DFT results

r2SCAN gives a dilute S solute in hafnium tantalum carbide Hf5TaC6 [C2/m, no. 12] (remark: it replaces C; with a chemical potential of -1.38 eV for the replaced atom) a solution enthalpy referenced to the pure solute element of -1.48 eV.
r2SCAN gives a (100)-oriented surface of tetracalcium phosphate (Ca4O(PO4)2) (terminated by Ca (out of CaO), with Ca, O (out of CaO), 2 O and O beneath) a calculated E_g,surf of 3.76 eV.
r²SCAN with HSE06 band edges predicts that a substitutional Ni impurity at the Mg site in magnesium cadmium oxide MgCd3O4 [P-43m, no. 215] (remark: further charges may be stable) has a (1+/0) charge transition level above the VBM of 1.80 eV and a (1+/0) charge transition level below the CBM of 0.03 eV.
r²SCAN with HSE06 band edges gives a Sn-on-Na antisite in NASICON-type NaSn2(PO4)3 [R-3c, no. 167] (remark: further charges may be stable) a (3+/2+) charge transition level above the VBM of 0.59 eV, a (3+/2+) charge transition level below the CBM of 4.77 eV, a (2+/1+) charge transition level above the VBM of 0.73 eV and a (2+/1+) charge transition level below the CBM of 4.63 eV.
r²SCAN+rVV10 with HSE06 band edges gives a substitutional N impurity at the O site in β-TeO2 (site 8c at 0.14 0.17 0.97) a ZPL energy for electron capture by the 0 charge state of 2.30 eV, a d_FC (electron capture, initial charge state 0) of 0.99 eV, an average vibrational quantum for electron capture by a centre of charge 0 of 46 meV, a lower limit of the Huang-Rhys parameter for electron capture at q = 0 of 21.7, a classical barrier for electron capture by multiphonon emission at a center of charge 0 of 0.43 eV and an emission peak energy for radiative electron capture in charge state 0 of 1.30 eV.
r2SCAN predicts that a (001)-oriented surface of barium hafnium nitride BaHfN2 [P4/nmm, no. 129] (Ba-terminated, with N beneath) has an outward relaxation of surface Ba atoms relative to the slab center of 0.05 Å.
r²SCAN with HSE06 band edges gives Sb on Te's site in BaV2TeO8 [P21/c] (in the growth that favours it most) (remark: further charges may be stable) a defect formation energy with E_F halfway between the VBM and CBM of 0.67 eV.
r2SCAN gives a (10-14)-oriented surface of yttrium zirconium arsenide YZrAs2 [R-3m, no. 166] (YZrAs2-terminated, with YZrAs2 beneath) an outward relaxation of surface As atoms relative to the slab center of 0.13 Å, an outward relaxation of surface Zr atoms relative to the slab center of -0.24 Å and an outward relaxation of surface Y atoms relative to the slab center of -0.07 Å.
HSE06 predicts that a (110)-oriented surface of cubic FeS2 (S-terminated, with Fe2S2 beneath, from the bulk band edges) has a VBM depth below vacuum of 6.4 eV.
r²SCAN+rVV10 with HSE06 band edges predicts that a substitutional Gd impurity at the Ca site in calcium gallium selenide CaGa2Se4 [I422, no. 97] (remark: further charges may be stable; 4f levels left out) has a (1+/1-) charge transition level above the VBM of 2.54 eV and a (1+/1-) charge transition level below the CBM of 0.09 eV.
r²SCAN with HSE06 band edges gives a substitutional O impurity at the P site in beryllium phosphide BeP2 [C2/c, no. 15] (site 8f at 0.17 0.06 0.92) (remark: further charges may be stable) an unpaired electron count at charge 0 of 1 and an unpaired electron count at charge -1 of 0.00.
r²SCAN+rVV10 with HSE06 band edges predicts that a substitutional C impurity at the Bi site in barium magnesium bismuth antimonide Ba2MgBiSb [Cmc21, no. 36] (in the growth that favours it most) has a defect formation energy with E_F halfway between the VBM and CBM of 2.83 eV.
r2SCAN gives a (011)-oriented surface of lanthanum titanium oxide LaTi2O5 [Pmmn, no. 59] (O-terminated, with La beneath) a mean in-plane tensile surface stress of 1.6 N/m.
r2SCAN gives the (110) surface of Sb6O7(SO4)2 [Ccc2] (ending in half a plane of O over S (out of OS), O, O (out of OS), O, Sb, half a plane of O and Sb) an outward relaxation of surface O atoms relative to the slab center of -0.22 Å.
r2SCAN predicts that H hopping between interstitial positions in aluminum nitride AlN (wurtzite, -1 charge state) (remark: this method missed its lab check) has a migration energy along the [0 0 1] direction of 1.89 eV.
r²SCAN+rVV10 predicts that a random alloy of HgSe0.619Te0.381 [P3221, no. 154] has an average Hg–Se bond length of 2.54 Å and an average Hg–Te bond length of 2.69 Å.